Computed values

Compound	Space group	System	Method	Near-Fermi-level density of states (DOS, window half-width ≈ 0.4 eV) [states/eV per atom]
rhombohedral niobium gold carbide Nb₂AuC	R3̄m, No. 166	Nbᵢ (q = 0), 28-atom simulation cell	SCAN+rVV10	0.470
rhombohedral tantalum niobium vanadium carbide Ta₄Nb₂VC₇	R3m, No. 160	Sn_Ta (site 3 of 4), dopant: Sn, 25%	DFT-r2SCAN	0.293